Compound  Symmetry  Case  Functional  Remark  Result
NH3 adsorbed on α-cristobalite SiO2(101) with 4.9 NH2 per nm²  -  coverage 0.61 per nm², intact  r²SCAN+rVV10  the surface is metastable, as it has a lower form  E$_{def}$,surf 0.02 eV; E$_{def}$(adsorbate) 0.00 eV; E$_{int}$ between the deformed adsorbate and surface -0.44 eV; non-local van der Waals contribution to the adsorption energy -0.11 eV; ΔZPE_ads 0.06 eV; highest harmonic ν̃ of the adsorbate 3571 cm^-1
unimolecular decomposition of LaOBr(g) to LaO(g) and Br(g)  -  -  ωB97M-V//ωB97X-D3(BJ)  not checked against measurements  0 K bond dissociation energy 4.32 eV
melt-quenched amorphous InGaZnO$_{4}$ (quench rate 3 K/ps)  -  O atom (bonded to 2 In and 1 Zn; 3.16 Å from the defect) at interstitial H (charge +1; as a hydroxyl; nearest metals Ga at 2.5 Å, Ga at 2.6 Å, In at 2.6 Å, In at 2.7 Å and In at 2.7 Å)  HSE06 on r²SCAN geometries  such values missed their lab check; a learned potential made the glass  ¹⁷O quadrupolar coupling constant C_Q 4.61 MHz
Al substituting for Ga at the 180° domain wall on (21$\bar{3}$0) in wurtzite GaN  -  IDB* domain wall, kink-to-kink distance 2½ cells, step carried by the kinks already present, charge state q = 0, planar defect density of 1 per 87 Å² of wall  LDA on r²SCAN+rVV10 geometries  not checked against measurements  energy barrier for the domain wall to step through the defect in the easier direction 1.245 eV; migration barrier for the domain-wall step through the defect, harder direction 1.245 eV; overall energy barrier for the domain wall to pass the defect, easier direction 1.245 eV; largest overall uphill energy for the domain wall to get past the defect, harder of the two directions 1.245 eV; barrier to domain-wall motion in the defect-free reference, same wall area 1.146 eV
OSG (SiCOH) with one methyl group per three Si atoms (modeled as Si$_{30}$C$_{10}$O$_{55}$H$_{30}$)  -  reaction Si-CH3 + HF → Si-F + CH4 of one molecule with one Si-CH3 bond, for one representative 1.83 Å Si–C bond, attacked Si coordinated by 3 O and 1 C, leaving C by 3 H and 1 Si, at 110°, 111° and 112° to the breaking bond  transition-state theory on r²SCAN+rVV10  not checked against measurements; the glass is a bond-switching model; no tunnelling or back reaction  log₁₀(k$_{0}$/s⁻¹) at 25 °C, with the zero-point term absorbed into the prefactor k$_{0}$ 13.4; lg k at 400 °C (rate constant k in s⁻¹, reactant molecule already beside the bond) -1.3; log10 of the reaction rate per bond in s⁻¹ at 400 °C, in equilibrium with the gas at 1 bar -4.7; log₁₀(k$_{0}$/s⁻¹) at 400 °C, with the zero-point term absorbed into the prefactor k$_{0}$ 12.5; lg k at 900 °C (rate constant k in s⁻¹, reactant molecule already beside the bond) 4.3; log10 of the reaction rate per bond in s⁻¹ at 900 °C, in equilibrium with the gas at 1 bar -0.3
gaseous Mo(allyl)(CO)  -  name: (allyl)(carbonyl)molybdenum  ωB97M-V//ωB97X-D3(BJ)  a ground state's spin is unsure  electronic energy of the S = 3/2 state relative to the S = 1/2 state 0.00 eV; electronic energy of the sextet relative to the doublet 0.24 eV
Mo(110) with 8.0×10¹⁴ cm⁻² O adsorbed on the terrace  -  etch step *MoO + *O → MoO2(g) (the Mo is an adatom, and takes O from the terrace), 1.12 nm^2 surface supercell  rev-vdW-DF2//r²SCAN+rVV10  not checked against measurements; the initial surface has a lower form  ΔE$_{rxn}$ before desorption of the products 0.15 eV; energy of reaction forming the adsorbed product, lowest-energy structure found -0.42 eV
unsupported 8-cation-layer (110) slab cleaved from ferroelectric o-ZrO$_{2}$ (Pca21)  -  polarization along c, H$_{2}$O adsorbed on both sides, 3 per side per 37 Å² surface cell  PBEsol on r²SCAN+rVV10 geometries  the same calculation in r2SCAN+rVV10 missed its lab check  surface energy (mean of both faces, relative to the crystal and free H2O at 0 K) -0.4 J/m²; E$_{ads}$ per H$_{2}$O on the clean slab (negative if exothermic) -1.496 eV
gas-phase reaction RhCl(CO)2 + H2 → RhH(CO)2 + HCl  -  -  CCSD(T)//PBE0-D3(BJ)  not checked against measurements; the saddle lies below the separated products; a lower saddle may have been missed; oxidative addition wasn't searched  enthalpy of activation at 298 K (one step, relative to separated reactants) 28.8 kJ/mol
monoclinic IrTe$_{2}$  C2/m, no. 12  relaxed using the r2SCAN functional, b the shortest axis and a the longest  DFT (PBEsol)  -  ρλ product (constant mean free path, from the direction-averaged conductivity) 55.5 ×10⁻¹⁶ Ω m²
bare monoclinic-phase HfO$_{2}$ ($\bar{1}$11) substrate  -  C atom (bonded to 3 H and N; C-N 1.49 Å) of intact adsorbed SiMe3(NMe2), surface concentration Γ = 0.76 nm⁻²  r²SCAN on r²SCAN+rVV10 geometries  -  Bader atomic charge q(C) in the electronic ground state 0.24 e; Bader charge on core-ionised C, counting the hole's positive charge -0.81 e; Bader electrons gained by the adsorbate upon core-hole creation (overestimates the charge transfer) 0.11
zinc-blende ZnSe  F$\bar{4}$3m, no. 216  P$_{\mathrm{i}}$ center  r2SCAN meta-GGA  -  shortest P–Se separation, defect charge +3 2.33 Å; shortest P–Se separation, defect charge +2 2.28 Å; shortest P–Zn separation, defect charge +1 2.22 Å; shortest P–Se separation, defect charge 0 2.20 Å; shortest P–Zn separation, defect charge -1 2.24 Å
a-Ta$_{2}$O$_{5}$ with an OH site density of 4.7 sites/nm²  -  reaction Ru(chd)(CO)3 → Ru(chd)(CO)2* + CO (Ru(chd)(CO)3 = tricarbonyl(1,3-cyclohexadiene)ruthenium), simulation cell cross-section 1.27 nm²  r²SCAN+rVV10  one patch of a glass that a learned potential made; the slab has a lower form  QTAIM charge of the reacting O atom at the transition state -1.22 e; QTAIM charge of the reacting Ru atom at the transition state 0.83 e; QTAIM charge of the reacting C atom at the transition state 1.09 e
Sr + Zr system (two neutral atoms in free space)  -  head-on approach along the lowest potential curve found, at the stated c.m. energy  scalar-relativistic r²SCAN  not checked against measurements; r2SCAN's free Zr atom has a configuration that isn't the lowest in CCSD(T)  minimum interatomic separation R$_{min}$ in a collision at 1 eV 2.224 Å; minimum interatomic separation R$_{min}$ in a collision at 3 eV 2.030 Å; minimum interatomic separation R$_{min}$ in a collision at 10 eV 1.745 Å; minimum interatomic separation R$_{min}$ in a collision at 30 eV 1.476 Å; minimum interatomic separation R$_{min}$ in a collision at 100 eV 1.176 Å
O vacancy close to the o-Hf$_{0.5}$Zr$_{0.5}$O$_{2}$(100)/a-SiO$_{2}$ heterointerface  -  0.3 Å into the orthorhombic Hf0.5Zr0.5O2 from interface 2, at a site bonded to 1 Hf + 1 Si + 1 Zr  HSE06 hybrid DFT  one site in one model; this method missed its lab check  ε(0/-1) − E$_{VBM}$ (orthorhombic Hf$_{0.5}$Zr$_{0.5}$O$_{2}$) 5.09 eV; transition level below conduction band of orthorhombic Hf0.5Zr0.5O2 (0/-1) 0.47 eV; thermodynamic transition level ε(0/-1) relative to the valence band maximum of amorphous SiO$_{2}$ 5.54 eV; E$_{CBM}$(a-SiO$_{2}$) − ε(0/-1) 1.93 eV; ε(-1/-2) − E$_{VBM}$ (orthorhombic Hf$_{0.5}$Zr$_{0.5}$O$_{2}$) 5.44 eV; transition level below conduction band of orthorhombic Hf0.5Zr0.5O2 (-1/-2) 0.13 eV
reaction Ni(dmap)2* + H* → Ni(dmap)* + Hdmap* on Ni-terminated δ-Ni2Si(100) (axes b < a < c)  -  Hdmap: 1-dimethylamino-2-propanol, dmap: 1-dimethylamino-2-propoxide  r²SCAN+rVV10//rev-vdW-DF2  this method puts whole depositions too far uphill  reaction energy relative to isolated adsorbed species, without coadsorbate interactions -1.26 eV
bare Ru(0001)  -  reaction [CH3S]* + Ru(EtCp)2 → EtCp* + [CH3S]Ru(EtCp) (Ru(EtCp)2 = bis(ethylcyclopentadienyl)ruthenium) at a full inhibitor layer of methanethiol (bound by MeSH → CH3S* + ½ H2; 6.3 per nm²), 1.57 nm² cell  r²SCAN+rVV10  not checked against measurements; from a constrained structure, not a true saddle  energy of the transition state with respect to the separated reactants 4.00 eV; barrier height measured from the adsorbed state 4.68 eV
loss of one H atom from adsorbed AlH$_{2}$F to the surface, forming AlHF* and H*, on Al-terminated Al$_{3}$Ti(110)  -  -  rev-vdW-DF2  -  Al-H bond length in the transition state (breaking bond) 2.92 Å; magnitude of the imaginary frequency at the transition state in the rigid-slab approximation 470 cm^-1; net charge on the adsorbate at the saddle point (Bader partitioning) -1.29 e; zero-point energy correction to the forward activation energy -0.07 eV
loss of O⁻ from gaseous CrO$_{2}$Br$_{2}$⁻ to give CrOBr$_{2}$  -  -  ωB97M-V//ωB97X-D3(BJ)  not checked against measurements; unsure, as CCSD(T) disagrees; the double hybrid and the other functionals disagree  ΔE of dissociation at 0 K 6.20 eV
HfO$_{2}$ (polar orthorhombic Pca2₁) doped with Y on 12.5% of the cation sublattice and charge-balanced by vacancies on 3.12% of O sites  -  (111) thin film under 0% biaxial strain, one quasirandom Hf$_{28}$Y$_{4}$O$_{62}$ supercell  DFT-LDA  not checked against measurements  direction-averaged clamped-strain static permittivity 22.8; static dielectric constant normal to the film at fixed strain 22.5; average ion-clamped dielectric constant ε$_{∞}$ 4.99; static relative permittivity ε$_{r}$ along the long axis a at constant strain 19.7; static dielectric constant along b at fixed strain 23.2; ε$_{c}$ at fixed strain (static, polar axis) 25.4
polar orthorhombic (Pca2_1) HfO$_{2}$, Y on 6.25% of cation sites, compensating O vacancies on 1.56% of O sites, uncompensated O vacancies on 3.12% of O sites  -  zero pressure, single Hf$_{30}$Y$_{2}$O$_{61}$ SQS realization, uniform (no nucleation or domain walls) switching through the tetragonal phase  DFT (PBEsol)  not checked against measurements; an electronic state is unsure  ferroelectric switching barrier 68.7 meV per formula unit; reaction energy of polarization switching, E$_{final}$ − E$_{initial}$, without dopant rearrangement 24.8 meV per formula unit; P$_{sp}$ (half the switching charge along c) 50.5 μC/cm²
amorphous In-Ga-Zn oxide (In:Ga:Zn = 10:1:1)  -  metal with a share of the trapped electrons at an O vacancy (charge 0)  LAK on r²SCAN geometries  such values missed their lab check, which had only other elements; a learned potential made the glass; most sites may ionize in a larger cell; some sites include a lasting rearrangement of the glass  average absolute ¹¹⁵In quadrupole coupling constant C_Q for the 9 sites where In is bonded to 5 O 162 MHz
β-Ga$_{2}$O$_{3}$  -  Ni$_{\mathrm{Ga}}$ center, at the Ga site with 6 O neighbors (average distance 2.00 Å), spin moment 1 μB in the 0 charge state and 2 μB in the -1 charge state  HISS  this method missed its lab check  (-1/0) thermodynamic transition level above the valence band edge 2.04 eV; (-1/0) thermodynamic transition level below the conduction band edge 3.35 eV
gaseous SiI3CH2CHCH2  -  10 Pa in a N$_{2}$ background of 100 Pa  unimolecular rate theory on ωB97M(2)//PBE0-D3(BJ)  the same calculation in ωB97M-V missed its lab check on main-group rates; faster routes may be missing  log10 of the upper-bound overall first-order rate of one-step unimolecular decomposition in s⁻¹ at 100 °C -22.7; log10 of the upper-bound overall first-order rate of one-step unimolecular decomposition in s⁻¹ at 200 °C -13.8; log10 of the upper-bound overall first-order rate of one-step unimolecular decomposition in s⁻¹ at 300 °C -8.1; log10 of the upper-bound overall first-order rate of one-step unimolecular decomposition in s⁻¹ at 400 °C -4.0; conservative (lower-bound) decomposition temperature, total one-step unimolecular rate of 0.01 s⁻¹ 465 °C
SiH3(NiPr2) adsorbed on bare AlN(10-10)  -  coverage 1.08 per nm², intact  ωB97M-V//r²SCAN+rVV10  not checked against measurements; at best metastable, as a reacted form is lower in r2SCAN+rVV10  adsorption energy E$_{ads}$ (negative = exothermic) -1.80 eV
cubic Cu  Fm$\bar{3}$m, no. 225  C-F pair (interstitial C and F on Cu's site), 108-site supercell, pair separation 3.57 Å, 1 common host neighbor, C coordinated by 6 Cu  RPBE on rescaled r²SCAN geometries  not checked against measurements  binding energy (positive for attraction) 0.025 eV
hexagonal Ba$_{3}$CrN$_{3}$  P6$_{3}$/m, no. 176  after r2SCAN structural relaxation  HSE06 hybrid DFT  the structure isn't fully relaxed  average Fermi velocity 4.03 ×10⁵ m/s
amorphous In-Ga-Zn-O (In:Ga:Zn = 2:2:1)  -  In atom (bonded to 5 O; 2.35 Å from the defect) at interstitial H (charge +1; as a hydroxyl; nearest metals In at 2.3 Å, In at 2.6 Å, In at 2.7 Å, In at 2.7 Å and Ga at 3.0 Å)  r2SCAN meta-GGA  not checked against measurements; a learned potential made the glass; includes a lasting rearrangement of the glass; without the cell's charged background, about 0.2 eV higher per unit of positive charge; with the core hole its sign may differ  initial-state In 1s binding energy relative to the average for indium in the defect-free film 0.28 eV; In 1s binding energy shift in the initial-state approximation, relative to the same atom without the defect 0.01 eV
gas-phase dissociative attachment (e + BH(AsH$_{3}$) → AsH$_{3}$ + BH⁻)  -  -  r²SCAN-D4//ωB97X-D3(BJ)  not checked against measurements; a ground state's spin is unsure; a species has a lower, rearranged form; the neutral has a lower form  thermodynamic energy threshold E$_{thr}$ at 0 K 0.52 eV
β-Si3N4(0001) with 6.0 NH2 and 6.0 NH per nm²  -  band of the symmetric C-H stretch of CH3 bonded to Si (2 modes per cell) at the reacting site after the step N-H* + SiMe3(NMe2) → N-SiMe2(NMe2)* + CH4, 1.5 nm² cell  DFT (PBEsol)  such values missed their lab check in r2SCAN+rVV10; the product may have lower forms  intensity-weighted band center in the harmonic approximation 2939 cm^-1
amorphous In-Ga-Zn-O (In:Ga:Zn = 1:2:1)  -  O atom (neighbours Ga at 1.84 Å (which has 4 O), Ga at 1.86 Å (4 O), Zn at 1.89 Å (4 O); 2.48 Å from the defect) at an O vacancy (charge +2; the missing O was bonded to 3 Ga; nearest metals Ga at 2.5 Å, Ga at 2.7 Å, Ga at 3.3 Å, Zn at 3.3 Å and Zn at 3.4 Å)  r2SCAN meta-GGA  not checked against measurements; a learned potential made the glass; includes a lasting rearrangement of the glass; without the cell's charged background, about 0.2 eV higher per unit of positive charge; with the core hole its sign may differ  initial-state O 1s binding energy relative to the average for oxygen in the defect-free film 0.49 eV; O 1s binding energy shift in the initial-state approximation, relative to the same atom without the defect 0.65 eV
monoclinic ordered Hf$_{0.5}$Zr$_{0.5}$O$_{2}$  Pc, no. 7  V$_{\mathrm{O}}$ center, atomically ordered alloy, global-minimum geometry for each charge state q  HSE06 hybrid DFT  the supercell may bias an open shell's anisotropy; not checked against measurements  rate of change of the formation energy with equibiaxial tensile strain in (001), charge +1, Fermi level at the top of the valence band 38 meV/%; slope of defect formation energy vs. tensile strain, uniaxial stress along [100], charge +1, Fermi level at the valence band edge -3 meV/%